{"formula": "InOsO₄", "sg": "P2₁/c", "xc": "r2SCAN", "mh* at 13° from [101̄] [m0]": 2.0, "hole effective mass along the b axis [m0]": 2.1, "mh* at 14° from [101] [m0]": 4.2}
{"formula": "SrPtTeO₆", "sg": "P312", "xc": "r2SCAN", "effective hole mass parallel to the ab plane [m0]": 6.5, "hole effective mass along c [m0]": 4.1}
{"formula": "CsRb3K2I6", "sg": "C2/m", "xc": "r2SCAN+rVV10", "mh* (6° from a) [m0]": 2.5, "hole effective mass along the b axis [m0]": 2.8, "hole effective mass mh* at 6° from the (001) normal [m0]": 2.9}
{"formula": "MnSc3O7", "sg": "P21", "xc": "r2SCAN+U", "hole effective mass along the b axis [m0]": 1.6, "mh* at 9° from [101] [m0]": 6.1, "mh* at 7° from [101̄] [m0]": 14}
{"formula": "layered perovskite Pr₂Ti₂O₇", "xc": "r2SCAN", "hole effective mass mh* at 11° from the (001) normal [m0]": 2.7, "mh* (11° from a) [m0]": 3.4, "hole effective mass along the b axis [m0]": 6.5}
{"formula": "SrCa₂PbSe₄", "sg": "P2/m", "xc": "r2SCAN+rVV10", "mh* at 9° from [101] [m0]": 0.47, "hole effective mass along the b axis [m0]": 0.94, "mh* at 9° from [101̄] [m0]": 5.8}
{"formula": "high-temperature Ru₂Ge₃", "xc": "r2SCAN", "effective hole mass parallel to the ab plane [m0]": 0.49, "hole effective mass along c [m0]": 0.16}
{"formula": "BaLuAgSe₂S", "sg": "Cmcm", "xc": "r2SCAN+rVV10", "mh* along a [m0]": 0.34, "hole effective mass along the b axis [m0]": 1.0, "hole effective mass along c [m0]": 1.2}
{"formula": "V4OF11", "sg": "C2", "xc": "r2SCAN+U", "mh* at 12° from [101̄] [m0]": 6.6, "hole effective mass along the b axis [m0]": 10, "mh* at 16° from [101] [m0]": 25}
{"formula": "Na2MnPd2O6", "sg": "C2/m", "xc": "r2SCAN+U", "mh* (6° from a) [m0]": 3.5, "hole mass transverse to that direction [m0]": 19}
{"formula": "Na₂LiGaBr₄", "sg": "Imma", "xc": "r2SCAN+rVV10", "hole effective mass along the b axis [m0]": 0.93, "mh* along a [m0]": 3.2, "hole effective mass along c [m0]": 3.7}
{"formula": "LiFe(HPO₃)₂", "sg": "I4̄2d", "xc": "r2SCAN+U", "effective hole mass parallel to the ab plane [m0]": 9.9, "hole effective mass along c [m0]": 17}
{"formula": "Ba₂LaGaSe₅", "sg": "Cmc2₁", "xc": "r2SCAN+rVV10", "hole effective mass along the b axis [m0]": 0.35, "mh* along a [m0]": 2.5, "hole effective mass along c [m0]": 3.4}
{"formula": "LiC5H3O4N2·H2O", "sg": "P1", "xc": "r2SCAN+rVV10", "hole effective mass along the b axis [m0]": 3.1, "mh* at 25° from [101̄] [m0]": 25}
{"formula": "TlNpNbO₆", "sg": "P3̄1c", "xc": "r2SCAN", "effective hole mass parallel to the ab plane [m0]": 5.8, "hole effective mass along c [m0]": 1.6}
{"formula": "C₁₅H₁₄N₂O₃", "sg": "C2/c", "xc": "r2SCAN+rVV10", "hole effective mass along the b axis [m0]": 2.9}
{"formula": "PbU₃O₈", "sg": "P1̄", "xc": "r2SCAN+U", "m* of holes at 11° from the c-axis [m0]": 3.4, "mh* (8° from a) [m0]": 5.0, "hole effective mass at 8° from the normal to the ac plane [m0]": 29}
{"formula": "La2BiInO7", "sg": "Imma", "xc": "r2SCAN", "mh* along a [m0]": 0.70, "hole effective mass along the b axis [m0]": 1.9, "hole effective mass along c [m0]": 3.6}
{"formula": "C₅H₈N₄O₂", "sg": "Pca2₁", "xc": "r2SCAN+rVV10", "hole effective mass along c [m0]": 12, "mh* along a [m0]": 32}
{"formula": "Li₂SrCaBi₂", "sg": "P3̄m1", "xc": "r2SCAN+rVV10", "effective hole mass parallel to the ab plane [m0]": 0.57, "hole effective mass along c [m0]": 0.076}
{"formula": "Ba₂Ca₂BiSbS", "sg": "I4mm", "xc": "r2SCAN+rVV10", "effective hole mass parallel to the ab plane [m0]": 0.39, "hole effective mass along c [m0]": 0.68}
{"formula": "NH4MnBr3", "sg": "P63", "xc": "r2SCAN+U+rVV10", "effective hole mass parallel to the ab plane [m0]": 2.9, "hole effective mass along c [m0]": 21}
{"formula": "Sr(NH3)2Cl2", "sg": "C2/m", "xc": "r2SCAN+rVV10", "m* of holes at 3° from the c-axis [m0]": 2.2, "hole effective mass along the b axis [m0]": 3.7, "effective mass of holes at 3° to the bc-plane normal [m0]": 4.2}
{"formula": "Tl₂SnI₄", "sg": "Cmmm", "xc": "r2SCAN+rVV10", "hole effective mass along c [m0]": 0.32, "mh* along a [m0]": 0.42, "hole effective mass along the b axis [m0]": 0.66}